LDA gives MoCoSi [F-43m] a total magnetic moment per atom of 0.00 μB per atom.